First-principles data

CaB3C (space group P4/mbm) | r2SCAN | shear modulus G: 148 GPa | Young's modulus: 351 GPa
orthorhombic Rb3AuSi4 (space group #59) | r2SCAN+rVV10 | shear modulus G: 13 GPa | Young's modulus: 32 GPa
La2Ti3O9 (space group P-3m1) | r2SCAN | shear modulus G: 108 GPa | Young's modulus: 275 GPa
rhombohedral Li3Nb2S4Cl (space group #166) | r2SCAN | shear modulus G: 53.9 GPa | Young's modulus: 131 GPa
EuTc5H4 (space group Cmmm) | r2SCAN | shear modulus G: 58 GPa | Young's modulus: 157 GPa
triclinic KCrVO6 (space group #2) | r2SCAN+rVV10 | shear modulus G: 17 GPa | Young's modulus: 44 GPa
orthorhombic NbAu5Ga2 (space group #55) | r2SCAN | shear modulus G: 33 GPa | Young's modulus: 90 GPa
cubic GdAl2 (space group #227) | r2SCAN | shear modulus G: 68.5 GPa | Young's modulus: 161 GPa
calcite-type FeBO3 | r2SCAN+U | shear modulus G: 104 GPa | Young's modulus: 264 GPa [measured: shear modulus = 115.1 GPa (trigonal, 298 K, Hill average from measured single-crystal stiffnesses, Brillouin scattering)]
rhombohedral Nd3Pd3Bi4 (space group #146) | r2SCAN | shear modulus G: 34 GPa | Young's modulus: 89 GPa
nickeline (NiAs) (space group #194) | PBE | shear modulus G: 47 GPa | Young's modulus: 127 GPa
hexagonal CsNO3 (space group #186) | r2SCAN+rVV10 | shear modulus G: 6 GPa | Young's modulus: 17 GPa